Within r2SCAN+rVV10, Ga2Sn2O7 (P21/c) is found to have a V/N of 13 Å³/atom.
Bi2Ti2O7 (bismuth pyrotitanate) (Fd-3m, No. 227) was studied in DFT-r2SCAN, where its magnetic moment equals 0.0 μB per atom.
Within DFT-HSE06, BiRu2O6 (P-31m) is found to have a calculated Eg of 0.6 eV.
Within r2SCAN+U, Mn16O3SF24 (I-42m) is found to have a mass per unit volume of 4.29 g/cc and a formation energy with respect to competing phases of 21 meV atom⁻¹.
Gd2LuNi9 (R-3m, No. 166) was studied in r2SCAN, from the Fermi surface, where its average Drude plasma frequency equals 2.90 eV.
Within DFT-r2SCAN, LiZr2N3 (Cmcm, No. 63) is found to have a lowest antisite pair formation energy of 0.34 eV.
PdSbO4 (I4_1md, No. 109) was studied in DFT-r2SCAN, where its mass per unit volume equals 6.99 g/cc, its formation energy with respect to competing phases equals -2 meV atom⁻¹, its atomization energy per atom equals 4.05 eV atom⁻¹ and its Fermi-level density of states equals 0.12 per eV per atom.
Within DFT-r2SCAN, Ta2Co (I4/mcm, No. 140) is found to have an incompressibility of 237 GPa.